DFT results

DFT (PBEsol) predicts that a nanosheet of VNbAs2Br2 has a density of electronic states g(E) within roughly 0.4 eV on either side of the Fermi level of 0.685 states/eV per atom, an electron spin polarization in an energy window around EF of -9.08 % and a largest atomic spin magnetic moment of 0.602 μ_B.
MACE-MPA-0 (machine-learned potential) gives SrPtIn2(001) surface (Cmcm) (t_film = 3.9 Å) a surface energy per unit area of 0.75 J/m2.
DFT (PBEsol) predicts that wurtz-stannite Li2CdGeS4 has an average electronic part of the relative permittivity of 5.078 and a mean long-wavelength refractive index of 2.253.
hybrid DFT (HSE06) gives a sheet of 3R-MoSSe (R3m) (1 layer) (remark: doubtful) an ionisation energy of 5.70 eV.
rSCAN predicts that a nanosheet of SiS2 (silicon disulfide) (P4_2/nmc) (1 layer thick) has an EA of 3.85 eV.
DFT (PBEsol) gives the (010) facet of TiAs2 (titanium diarsenide) (Pnnm) (t_film = 3.3 Å) a work function φ of 4.32 eV.
SevenNet-0 (machine-learned potential) predicts that TiRu2GeO8 (Immm) has a compression modulus of 219 GPa.
DFT (LDA) predicts that Cd substituting for Al in LaYAl2O6 (R32) (1 in 8) has a M_tot per cell of 1 μ_B.
DFT (PBE) gives the (110) facet of HgTe (mercury telluride) (F-43m) (t_film = 14.0 Å) an EA of 4.48 eV. Experiment gives HgTe (F-43m) an electron affinity of 5.5 eV.
DFT (LDA) gives PtNiGe2(010) surface (P2_1/m) (t_film = 3.6 Å) a work function φ of 5.09 eV.
DFT (PBE) predicts that Na3TlTe3 (Pm-3m) has a GH of 5.51 GPa, a Young's modulus E in the Hill approximation of 15.21 GPa, a C11 of 44.03 GPa, a C12 of 9.94 GPa, a C44 of 1.95 GPa and a maximum phonon frequency at Γ (simulation cell) of 156.9 1/cm.
r2SCAN+D3(BJ) gives a (100) film of MgSiO3 (about 12 Å thick (on the ordered crystal's own axes), with Se for the outermost O) an ionisation energy of 4.16 eV.
DFT (PBEsol) predicts that Fe4PbAs (P4mm) has a net magnetic moment μ of 1.53 μB/atom.
DFT (r2SCAN) gives a neutral Ni vacancy (site 1 of 2) in CoNi4Si10 (Immm) (30-atom cell) a density of electronic states g(E) within roughly 0.4 eV on either side of the Fermi level of 0.245 states/eV per atom.
PBE+D3(BJ) gives iodine on the tellurium site (site 4 of 4) in Sb2SeTe2 (Cm) (25% I doping) a length of lattice vector a of 19.59 angstrom, a lattice constant b of 4.130 angstrom, a c lattice constant of 7.650 angstrom, an average distance from the dopant site to its 6 nearest neighbors of 3.225 angstrom and a volumetric strain based on volume per atom of 3.227 %.
PBE+D3(BJ) predicts that WS2 (tungsten disulfide) (P6_3/mmc) (with -1.5% equibiaxial strain applied parallel to (0001)) has a length of lattice vector a of 3.106 angstrom and a c lattice constant of 12.19 angstrom. In the lab, unstrained WS2 (tungstenite, P63/mmc) shows a = 3.18 Å.
DFT (r2SCAN) gives FeCoNi(100) surface (C2/m) (t_film = 11.9 Å) a density of electronic states g(E) within roughly 0.2 eV on either side of the Fermi level of 0.843 states/eV per atom, an electron spin polarization in an energy window around EF of -67.85 % and a largest atomic spin magnetic moment of 2.676 μ_B.
PBE+D3(BJ) gives a nanosheet of AlGaMgS4 (R3m) (1 layer thick) (remark: doubtful) a work function φ of 7.15 eV.
DFT (r2SCAN) gives LiLaCdP2 (Pmmm) a formation energy per atom of -0.86 eV/atom.
PBE0@PBE gives Rb2ClBr(110) surface (P4/mmm) (t_film = 8.7 Å) a theoretical electronic band gap of 5.70 eV.
MACE-MPA-0+D3(BJ) (machine-learned potential) predicts that hexagonal lanthanum oxide(0001) surface (t_film = 18.1 Å) has a surface energy per unit area of 0.98 J/m2.
DFT (PBE) gives cubic tin monophosphide a volume of 21.8 Å³ per atom.
PET-OMat-S (machine-learned potential) gives MoAlSi (P3_212) a formation energy per atom of -0.40 eV/atom.
HSE06@PBE predicts that the (11-20) facet of PbS (lead sulfide) (P6_3mc) (t_film = 6.2 Å) has an ionisation energy of 5.48 eV. Measurements on PbS (Fm-3m) find an ionisation energy of 5 eV (photoemission threshold).